Simulation summary

When monoclinic AlNiO₂ (C2/m) is calculated with HSE06 hybrid DFT, the maximum local moment m_max is 0.98 μB and the μ0M is 0.00 T.